alpha-Al2O3 (R-3c), Hf on Al's site next to interstitial O, in its lowest form at each charge by DFT (r2SCAN) (remark: the supercell may bias an open shell's anisotropy; not checked against measurements) → minimum principal component of the elastic dipole tensor, charge state +2, Fermi level at the valence band maximum (positive for expansion) 25.1 eV, intermediate principal value of the elastic dipole tensor (positive = expansive) for charge state +2, Fermi level at the VBM 26.2 eV, P_1 in the +2 charge state for E_F = E_v (elastic dipole principal values ordered P_1 ≥ P_2 ≥ P_3, positive for dilatation of the crystal) 44.0 eV
hafnon (HfSiO4), La(Hf)-Si(Hf) associate, lowest-energy structure taken separately for each charge by DD-r2SCAN (remark: the supercell may bias an open shell's anisotropy; not checked against measurements) → minimum principal component of the elastic dipole tensor, charge state -2, Fermi level at the valence band maximum (positive for expansion) 28.0 eV, intermediate principal value of the elastic dipole tensor (positive = expansive) for charge state -2, Fermi level at the VBM 32.8 eV, P_1 in the -2 charge state for E_F = E_v (elastic dipole principal values ordered P_1 ≥ P_2 ≥ P_3, positive for dilatation of the crystal) 35.4 eV
monoclinic HfO2 (P21/c), Ti on Hf's site next to Y on Hf's site, in its lowest form at each charge by DD-r2SCAN (remark: the pair may not be bound; the supercell may bias an open shell's anisotropy; not checked against measurements) → minimum principal component of the elastic dipole tensor, charge state -3, Fermi level at the valence band maximum (positive for expansion) 11.6 eV, intermediate principal value of the elastic dipole tensor (positive = expansive) for charge state -3, Fermi level at the VBM 12.3 eV, P_1 in the -3 charge state for E_F = E_v (elastic dipole principal values ordered P_1 ≥ P_2 ≥ P_3, positive for dilatation of the crystal) 26.8 eV
CuAu-type In0.5Ga0.5As, Si(In)-V(In) associate, chemically ordered alloy, most stable configuration at every charge state by hybrid DFT (HSE06) (remark: not checked against measurements) → minimum principal component of the elastic dipole tensor, charge state -2, Fermi level at the valence band maximum (positive for expansion) -18.7 eV, intermediate principal value of the elastic dipole tensor (positive = expansive) for charge state -2, Fermi level at the VBM -17.0 eV, P_1 in the -2 charge state for E_F = E_v (elastic dipole principal values ordered P_1 ≥ P_2 ≥ P_3, positive for dilatation of the crystal) -13.3 eV
monoclinic ZrO2 (P21/c), Sr(Zr)-Ti(Zr) associate, lowest-energy structure taken separately for each charge by DD-r2SCAN (remark: not checked against measurements) → minimum principal component of the elastic dipole tensor, charge state -2, Fermi level at the valence band maximum (positive for expansion) 5.4 eV, intermediate principal value of the elastic dipole tensor (positive = expansive) for charge state -2, Fermi level at the VBM 10.7 eV, P_1 in the -2 charge state for E_F = E_v (elastic dipole principal values ordered P_1 ≥ P_2 ≥ P_3, positive for dilatation of the crystal) 24.6 eV
bixbyite Y2O3, Al(Y)-Si(Y) associate, lowest-energy structure taken separately for each charge by DFT (r2SCAN) (remark: not checked against measurements) → minimum principal component of the elastic dipole tensor, charge state +1, Fermi level at the valence band maximum (positive for expansion) -30.7 eV, intermediate principal value of the elastic dipole tensor (positive = expansive) for charge state +1, Fermi level at the VBM -26.5 eV, P_1 in the +1 charge state for E_F = E_v (elastic dipole principal values ordered P_1 ≥ P_2 ≥ P_3, positive for dilatation of the crystal) -15.2 eV
ordered Hf0.5Zr0.5O2 (Pc), Y(Zr)-H(i) associate, chemically ordered alloy, most stable configuration at every charge state by DD-r2SCAN (remark: not checked against measurements) → P_min (q = 0), lowest principal value of the elastic dipole tensor P_ij (P > 0 for expansion) 6.9 eV, middle principal value of the elastic dipole tensor P_ij at q = 0 (positive = expands the crystal) 11.5 eV, largest eigenvalue of the defect force-dipole tensor at charge 0 (positive when the defect expands the lattice) 13.2 eV
4H-SiC, chlorine incorporated on the carbon sublattice complexed with vanadium incorporated on the silicon sublattice, lowest-energy structure taken separately for each charge by DD-r2SCAN (remark: not checked against measurements) → minimum principal component of the elastic dipole tensor, charge state +2, Fermi level at the valence band maximum (positive for expansion) 4.6 eV, intermediate principal value of the elastic dipole tensor (positive = expansive) for charge state +2, Fermi level at the VBM 27.9 eV, P_1 in the +2 charge state for E_F = E_v (elastic dipole principal values ordered P_1 ≥ P_2 ≥ P_3, positive for dilatation of the crystal) 27.9 eV
wurtzite AlN (P63mc), Ge(Al)-Zn(Al) associate, lowest-energy structure taken separately for each charge by hybrid DFT (HSE06) (remark: not checked against measurements) → P_min (q = 0), lowest principal value of the elastic dipole tensor P_ij (P > 0 for expansion) 4.9 eV, middle principal value of the elastic dipole tensor P_ij at q = 0 (positive = expands the crystal) 5.4 eV, largest eigenvalue of the defect force-dipole tensor at charge 0 (positive when the defect expands the lattice) 6.4 eV
c-boron monoarsenide, copper atom occupying a boron lattice site, energetically preferred configuration in each charge state by DFT (r2SCAN) (remark: not checked against measurements) → minimum principal component of the elastic dipole tensor, charge state -1, Fermi level at the valence band maximum (positive for expansion) 4.6 eV, intermediate principal value of the elastic dipole tensor (positive = expansive) for charge state -1, Fermi level at the VBM 12.4 eV, P_1 in the -1 charge state for E_F = E_v (elastic dipole principal values ordered P_1 ≥ P_2 ≥ P_3, positive for dilatation of the crystal) 12.4 eV
c-In2O3, Ge(In)-Zn(In) associate, lowest-energy structure taken separately for each charge by hybrid DFT (HSE06) (remark: not checked against measurements) → P_min (q = 0), lowest principal value of the elastic dipole tensor P_ij (P > 0 for expansion) -18.1 eV, middle principal value of the elastic dipole tensor P_ij at q = 0 (positive = expands the crystal) -14.1 eV, largest eigenvalue of the defect force-dipole tensor at charge 0 (positive when the defect expands the lattice) -12.6 eV
wurtzite ZnO (P63mc), interstitial Ni, in the lowest form on its migration path by DFT (r2SCAN) (remark: a rival form or path lies close; the supercell may bias an open shell's anisotropy; not checked against measurements) → minimum principal component of the elastic dipole tensor, charge state +2, Fermi level at the valence band maximum (positive for expansion) 8.2 eV, intermediate principal value of the elastic dipole tensor (positive = expansive) for charge state +2, Fermi level at the VBM 13.1 eV, P_1 in the +2 charge state for E_F = E_v (elastic dipole principal values ordered P_1 ≥ P_2 ≥ P_3, positive for dilatation of the crystal) 13.1 eV
β-Si3N4, C(N)-Ge(Si) associate, lowest-energy structure taken separately for each charge by hybrid DFT (HSE06) (remark: not checked against measurements) → minimum principal component of the elastic dipole tensor, charge state -1, Fermi level at the valence band maximum (positive for expansion) 6.5 eV, intermediate principal value of the elastic dipole tensor (positive = expansive) for charge state -1, Fermi level at the VBM 14.8 eV, P_1 in the -1 charge state for E_F = E_v (elastic dipole principal values ordered P_1 ≥ P_2 ≥ P_3, positive for dilatation of the crystal) 15.7 eV
zinc-blende GaSb, Si(Sb)-V(Sb) associate, lowest-energy structure taken separately for each charge by hybrid DFT (HSE06) (remark: not checked against measurements) → P_min (q = 0), lowest principal value of the elastic dipole tensor P_ij (P > 0 for expansion) -17.2 eV, middle principal value of the elastic dipole tensor P_ij at q = 0 (positive = expands the crystal) -5.9 eV, largest eigenvalue of the defect force-dipole tensor at charge 0 (positive when the defect expands the lattice) -4.6 eV
rhombohedral LaAlO3 (R-3c), Ru(i), in the lowest-energy configuration along its migration path by hybrid DFT (HSE06) (remark: rough, as the host's stress is far from linear; a rival form or path lies close; the supercell may bias an open shell's anisotropy; depends on the cell's size; not checked against measurements) → minimum principal component of the elastic dipole tensor, charge state +1, Fermi level at the valence band maximum (positive for expansion) 19.1 eV, intermediate principal value of the elastic dipole tensor (positive = expansive) for charge state +1, Fermi level at the VBM 23.5 eV, P_1 in the +1 charge state for E_F = E_v (elastic dipole principal values ordered P_1 ≥ P_2 ≥ P_3, positive for dilatation of the crystal) 34.7 eV
anatase (TiO2), N(i), in the lowest-energy configuration along its migration path by DFT (r2SCAN) (remark: not checked against measurements) → minimum principal component of the elastic dipole tensor, charge state -1, Fermi level at the valence band maximum (positive for expansion) 3.2 eV, intermediate principal value of the elastic dipole tensor (positive = expansive) for charge state -1, Fermi level at the VBM 4.8 eV, P_1 in the -1 charge state for E_F = E_v (elastic dipole principal values ordered P_1 ≥ P_2 ≥ P_3, positive for dilatation of the crystal) 6.6 eV